Simulation summary

With r²SCAN, we obtain for Pd3In [No. 59] a nearest-neighbour spacing d(Pd–Pd) of 2.78 Å and a distance between the nearest palladium and indium atoms of 2.79 Å.
Calculations on Rb2GeTe2Se [No. 12] with r2SCAN+rVV10 yield a distance between the nearest germanium and selenium atoms of 2.45 Å, a distance between the nearest germanium and tellurium atoms of 2.52 Å and a distance between the nearest rubidium and tellurium atoms of 3.55 Å.
Calculations on Pd8Ga2Sn [Immm] with r²SCAN yield a distance between the nearest palladium and gallium atoms of 2.57 Å, a nearest-neighbour spacing d(Pd–Pd) of 2.73 Å and a distance between the nearest palladium and tin atoms of 2.73 Å.
Calculations on La4GaNTe [No. 63] with r2SCAN+rVV10 yield a distance between the nearest lanthanum and nitrogen atoms of 2.48 Å, a distance between the nearest lanthanum and gallium atoms of 3.16 Å and a distance between the nearest lanthanum and tellurium atoms of 3.24 Å.